* carbon (No. 227), substitutional Se atom (Se_C), total magnetic moment 1 μB for q = -1 and 0 μB for q = -2, metastable configuration at q = -1: HISS mass-weighted displacement ΔQ between the charge states (-1/-2) 2.00 amu^½ Å, largest displacement of an atom between the charge states (-1/-2) 0.32 Å
* β-Ga2O3 (C2/m) with Ta on 8.33% of the Ga sites (3.2×10²¹ cm⁻³), periodic array of neutral dopants, site beside 6 O, at the undoped r2SCAN lattice, site symmetry m, no spin-orbit coupling: HSE06 on r2SCAN geometries (remark: not checked against measurements; dopant states pin the Fermi level, so the carrier count is an estimate) shift of the valence band edge on doping (aligned at the host's cores) -0.147 eV, spectral weight kept by the valence band edge 95 %, share of the valence band edge on Ta 0.2 %, shift of the conduction band edge on doping (aligned at the host's cores) -0.017 eV, spectral weight kept by the conduction band edge 68 %, share of the conduction band edge on Ta 14 %
* unmodified silver (111), ordered monolayer of the amine C4H11N (R-NH2 → RNH2*, R = butyl), Γ = 5.56 molecules nm⁻², 2/cell: optB88-vdW on rev-vdW-DF2 geometries (remark: not checked against measurements; noisy by about 0.05 eV) work function of the uncoated surface 4.79 eV
* gaseous Ni(NMe2)2, name: bis(dimethylamido)nickel: binary-encounter-Bethe (BEB) theory on G0W0 levels//ωB97X-D3(BJ) (remark: not checked against measurements; a ground state's spin is unsure) electron-impact ionization rate coefficient (Maxwellian electrons, kT = 2 eV) 9.7e-16 m³/s, electron-impact ionization rate coefficient (Maxwellian electrons, kT = 3 eV) 5.8e-15 m³/s, electron-impact ionization rate coefficient (Maxwellian electrons, kT = 5 eV) 3.2e-14 m³/s, electron-impact ionization rate coefficient (Maxwellian electrons, kT = 10 eV) 1.5e-13 m³/s
* Ru (P63/mmc), Ti-B pair (Ti on Ru's site and interstitial B), 96-site supercell: r2SCAN Ti-B distance (in the most stable configuration found) 2.12 Å
* amorphous phase of In-Ga-Zn-O with 1:1:2 cation stoichiometry, Zn atom (neighbours O at 1.83, 1.93 and 2.02 Å; nearest metal In at 3.19 Å; 2.32 Å from the defect) at an O vacancy (charge +2; the missing O was bonded to 2 In and 2 Zn; nearest metals Zn at 2.3 Å, In at 2.3 Å, In at 2.3 Å, Zn at 2.8 Å and Zn at 3.2 Å): r2SCAN ΔSCF (remark: not checked against measurements; a learned potential made the glass; without the cell's charged background, about 0.2 eV higher per unit of positive charge) core-level Zn 2p binding-energy shift (relative to its element's mean in the defect-free film) 0.89 eV
* isolated Fe adatom on H-terminated 4H-SiC(0001) (one H per topmost Si): PBEsol (remark: the same calculation in r2SCAN+rVV10 missed its lab check on barriers; the search for paths was incomplete; a saddle lies slightly off the traced path) hopping diffusion barrier in the easiest direction 0.948 eV
* CH2C(O)CHCHCHC(ads) → CH2C(O)CCHCHC(ads) + H(ads) on the Pt(111) surface: harmonic transition-state theory on RPBE//rev-vdW-DF2 log10 of the forward rate constant in s⁻¹ (200 °C) 11.7, log10 of the forward rate constant in s⁻¹ (300 °C) 12.1, log10 of the forward rate constant in s⁻¹ (400 °C) 12.4, log10 of the backward rate constant in s⁻¹ (300 °C, per site at unit coverages) 9.9
* hafnon (hafnium(IV) silicate), P-H pair (P_Si–H_i), net charge -2 e: r2SCAN Bader charge of O (one atom 4.1 Å from the defect's centre) -1.46 e, Bader charge of O (one atom 4.3 Å from the defect's centre) -1.47 e, Bader charge of Hf (one atom 5.1 Å from the defect's centre) 2.68 e
* reaction Mo(C6H6)2(g) + 2 SiH3CH3(g) → MoSi2(s) + 7 C2H2(g) + 5 H2(g): ωB97M-V with measured sublimation enthalpies and rev-vdW-DF2's formation energy of the solid (remark: this method missed its lab check) reaction enthalpy at 298 K 12.90 eV
* diamond cubic elemental silicon (No. 227), N-Sn pair (N_Si–Sn_Si), total magnetic moment 0 μB for q = +1 and 1 μB for q = 0: DD-r2SCAN mass-weighted displacement ΔQ between the charge states (+1/0) 2.53 amu^½ Å, largest displacement of an atom between the charge states (+1/0) 0.34 Å
* a-Ga-Zn-O (cation ratio Ga:Zn = 1:1), Zn atom (bonded to 5 O; to 4 O without the defect; 2.38 Å from the defect) at interstitial H (charge -1; as a hydroxyl; nearest metals Zn at 2.4 Å, Zn at 2.5 Å, Ga at 2.6 Å, Ga at 2.8 Å and Zn at 3.0 Å): r2SCAN (remark: not checked against measurements; a learned potential made the glass; metals trap two of the electrons; includes a lasting rearrangement of the glass; without the cell's charged background, about 0.2 eV higher per unit of positive charge; with the core hole its sign may differ) initial-state Zn 1s binding-energy shift (relative to its element's mean in the defect-free film) -0.37 eV, initial-state Zn 1s binding-energy shift (relative to the same atom without the defect) -0.44 eV
* intermetallic Ru2Al3 (No. 139), substitutional Si impurity at the Al site (Si_Al), most favorable crystallographically distinct site: RPBE on r2SCAN geometries (remark: not checked against measurements) solution energy (against bulk Si and bulk Al) -0.21 eV
* the gas-phase silylation MoO2I2 + Si2Cl6 → MoO2(SiCl3)I + SiCl3I: ωB97X-D3(BJ) (remark: a species has a lower, rearranged form) Mo-Si distance (new bond in the first product) 2.53 Å, Mo-Si Mayer bond order (new bond in the first product) 0.89, Hirshfeld charge on the Mo in the first product 0.70 e
* GaP (F-43m) with Mg on 1.56% of the Ga sites (3.9×10²⁰ cm⁻³), periodic array of neutral dopants, at the undoped r2SCAN lattice, no spin-orbit coupling: r2SCAN (remark: the same calculation in HSE06 missed its lab check) optical effective mass of the holes 0.465 m_e, unscreened plasma energy 1.07 eV
* amorphous La2Si2O7, reaction Si-O + H2S → Si-SH + H-O of one molecule with one Si-O bond, at one 1.66 Å bond picked as typical, with the attacked Si bonded to 4 O, and the leaving O to 2 Si at an angle of 118° to the bond: transition-state theory on r2SCAN+rVV10 (remark: not checked against measurements; a learned potential made the glass; other bonds change too; may be several orders of magnitude too high; the search is unsure in glasses with a metal; the highest of 2 saddles; rough, as the saddle's unstable mode wasn't resolved; a higher saddle may lie on the way; no tunnelling or back reaction) log10 of the rate per bond in s⁻¹ (in equilibrium with the gas at 1 bar, 25 °C) -39.4